First-principles data

| Formula | Space group | Functional | Net magnetic moment [μB per atom] |
|---|---|---|---|
| Ce(HCO$_{2}$)$_{3}$ | R3m, #160 | r²SCAN+U | 0.08 |
| Mn$_{9}$Te$_{8}$ | P1, #1 | r²SCAN+rVV10 | 0.00 |
| Ba3CeU2O9 | P3m1 | r²SCAN+U | 0.13 |
| KNp$_{6}$O$_{18}$ | P1, #1 | r²SCAN+U | 0.04 |
| Sr$_{2}$MnGeSe$_{5}$ | Cmc2$_{1}$, #36 | r²SCAN+rVV10 | 0.00 |
| TlVCl2F | P4/mmm | r²SCAN+U | 0.00 |
| Mn2GaGe | I4mm | DFT (r2SCAN) | 0.01 |
| CePd2Sn2 | No. 11 | DFT (r2SCAN) | 0.00 |